compound	symmetry	functional	result
potassium tetrafluorobromate	I4/mcm	r²SCAN	mean vibrational wavenumber of the K sublattice 125 cm⁻¹; mean vibrational wavenumber of the Br sublattice 217 cm⁻¹; mean vibrational wavenumber of the F sublattice 240 cm⁻¹
Ca2BiCrO6	P21/m	r2SCAN+U	mean vibrational wavenumber of the Ca sublattice 217 cm⁻¹; mean vibrational wavenumber of the Bi sublattice 166 cm⁻¹; mean vibrational wavenumber of the Cr sublattice 275 cm⁻¹; mean vibrational wavenumber of the O sublattice 393 cm⁻¹
Ba2RhO3F	P4/nmm	r²SCAN	mean vibrational wavenumber of the Ba sublattice 108 cm⁻¹; mean vibrational wavenumber of the Rh sublattice 217 cm⁻¹; mean vibrational wavenumber of the O sublattice 355 cm⁻¹; mean vibrational wavenumber of the F sublattice 170 cm⁻¹
Rb2(NH3)2C2	C2/m	r²SCAN	mean vibrational wavenumber of the Rb sublattice 68 cm⁻¹; mean vibrational wavenumber of the C sublattice 468 cm⁻¹; mean vibrational wavenumber of the N sublattice 454 cm⁻¹; mean vibrational wavenumber of the H sublattice 1692 cm⁻¹